According to PET-OMAD-S (machine-learned potential), GaRh3 (space group I4/mmm, No. 139) has a ΔEf of -0.35 eV/atom.
According to GGA-PBEsol, CGe2Si5 (space group P3m1, No. 156) has a ΔEf of 0.30 eV/atom.
At the r2SCAN+SOC level, Ag3Tl3TeSe5 (space group Cm, No. 8) (remark: doubtful: it includes the strain energy of another functional's geometry) shows a ΔEf of -0.17 eV/atom.
According to MS2, HfCo2In (space group Fm-3m, No. 225) has a ΔEf of -0.42 eV/atom.
At the PET-MAD-S 1.6 (machine-learned potential) level, YSc3Al4Ge4 (space group Cm) shows a ΔEf of -0.65 eV/atom.
At the PET-OMat-S (machine-learned potential) level, MgBe2Se3 (space group Cc, No. 9) shows a ΔEf of -0.91 eV/atom.
At the LDA level, TlPbGaH6 (space group P3m1) shows a ΔEf of 0.23 eV/atom.
At the r²SCAN level, SrPdP (space group P-6m2, No. 187) shows a ΔEf of -1.13 eV/atom.
According to mBEEF, SrLiCu2 (space group R-3m, No. 166) has a ΔEf of -0.09 eV/atom.
According to LAK, RaIn2Br6 (space group R3, No. 146) (remark: doubtful: it includes the strain energy of another functional's geometry) has a ΔEf of -1.56 eV/atom.
According to vdW-DF-cx, A15 Nb3Pt (space group Pm-3n) has a ΔEf of -0.40 eV/atom.
At the HSE level, In3TePS (space group P3m1) (remark: doubtful: it includes the strain energy of another functional's geometry) shows a ΔEf of -0.28 eV/atom.
According to GGA-PBEsol, LiAg3I4 (space group I-42m, No. 121) has a ΔEf of -0.61 eV/atom.
According to HSE, GeI2 (space group R-3m, No. 166) (remark: doubtful: it includes the strain energy of another functional's geometry) has a ΔEf of -0.40 eV/atom. As measured, GeI2 (P-3m1) has a formation enthalpy of -88.002 kJ/mol (298 K).
At the MS-PBEl level, Y2AgSi (space group Amm2, No. 38) shows a ΔEf of -0.58 eV/atom.
According to SevenNet-0 (machine-learned potential), RbKTe (space group P4/nmm, No. 129) has a ΔEf of -1.03 eV/atom.
At the MACE-MPA-0 (machine-learned potential) level, Hf4AlB2Te (space group P-6m2, No. 187) shows a ΔEf of -0.61 eV/atom.
At the r²SCAN level, Co3AlNi2 (space group P3m1, No. 156) shows a ΔEf of -0.06 eV/atom.
At the GGA-PBEsol level, VInO3 (space group R-3, No. 148) shows a ΔEf of -1.89 eV/atom.
At the HSE level, Hg7S4Te3 (space group R3m, No. 160) (remark: doubtful: it includes the strain energy of another functional's geometry) shows a ΔEf of -0.22 eV/atom.
According to MACE-MPA-0 (machine-learned potential), BaSr3Zn2As2Sb2 (space group Pm) has a ΔEf of -0.87 eV/atom.
According to r²SCAN, Y3Ag4InO8 (space group R-3m, No. 166) (remark: doubtful: it includes the strain energy of another functional's geometry) has a ΔEf of -2.19 eV/atom.
At the HSE level, CaZrCu2 (space group P4/mmm) (remark: doubtful: it includes the strain energy of another functional's geometry) shows a ΔEf of -0.03 eV/atom.
At the HSE level, Pb3CdSn2Se6 (space group Amm2, No. 38) shows a ΔEf of -0.52 eV/atom.
According to HSE, Pd3Si2 (space group R-3m, No. 166) has a ΔEf of -0.49 eV/atom.
At the r2SCAN+SOC level, HfPt2S2Se4 (space group C2/m, No. 12) (remark: doubtful: it includes the strain energy of another functional's geometry) shows a ΔEf of -0.84 eV/atom.
At the PET-OMAD-S (machine-learned potential) level, Ba2SrGa3 (space group P-1) shows a ΔEf of -0.41 eV/atom.
According to RPA@r2SCAN, Pd3In2 (space group I4/mmm, No. 139) has a ΔEf of -0.59 eV/atom.
At the r²SCAN level, VMo (space group P4/nmm, No. 129) ((4,4) superlattice) shows a ΔEf of -0.05 eV/atom.
At the PET-OMat-S (machine-learned potential) level, Au2C (space group P6_3/mmc, No. 194) shows a ΔEf of 1.36 eV/atom.
At the LDA level, Hf2TiGeO8 (space group Cmmm) (remark: doubtful: it includes the strain energy of another functional's geometry) shows a ΔEf of -3.20 eV/atom.
According to r2SCAN+D3(BJ), ZnSi (space group P21/m) has a ΔEf of 0.25 eV/atom.